- gas-phase dissociative electron attachment e⁻ + BHEt2 → BEt2 + H⁻: B2GP-PLYP-D3(BJ)//ωB97X-D3(BJ) (remark: not checked against measurements) E_th (thermochemical, 0 K) 3.82 eV
- the gas-phase dissociative ionization e⁻ + HONO → N(OH)⁺ + O + 2 e⁻, parent molecule: nitrous acid: PBE0-D3(BJ)//ωB97X-D3(BJ) E_th (thermochemical, 0 K) 15.23 eV